Simulation summary

When half-Heusler MgPtSb in F-43m is calculated with r²SCAN, the relative energy of the PbFCl-type form is 239 meV per atom.